DFT results

* orthorhombic MgLaON (No. 29): r2SCAN maximum squared thickness-shear coupling factor 16.6 %, thin-film piezo coefficient e31f (max.) 2.07 C m⁻², maximum energy harvesting figure of merit 14.7 GPa
* monoclinic ordered SnSe0.5S1.5 (No. 6): r2SCAN+SOC (remark: The undoped crystal's own electrons and holes change the coefficient by 10 μV/K or more up to 10¹⁸ per cm³ at 900 K, and the second set's often at heavier doping and lower temperature too. Those values hang on the gap, and on giving electrons and holes the same relaxation time. r2SCAN usually makes a gap too narrow. HSE06 gives these bands a gap of 1.75 eV) relaxation-time-normalized electrical conductivity of the undoped crystal along its most conductive axis at 900 K 0.0072 ×10¹⁸ per Ω m s, intrinsic conductivity per relaxation time σ/τ at 900 K along the second most conductive axis 0.0054 ×10¹⁸ per Ω m s, undoped conductivity-to-relaxation-time ratio in the third most conductive principal direction at 900 K 0.0022 ×10¹⁸ per Ω m s
* tetragonal VPbO3 (No. 99): r2SCAN+U and HSE06 largest ω_LO among the polar modes 979 cm-1
* tetragonal RhNiTeO6 (No. 102): r2SCAN+U Ni root mean square displacement (1D RMSD) at 0 K 0.037 Å, Rh root mean square displacement (1D RMSD) at 0 K 0.028 Å, Te root mean square displacement (1D RMSD) at 0 K 0.027 Å, O root mean square displacement (1D RMSD) at 0 K 0.053 Å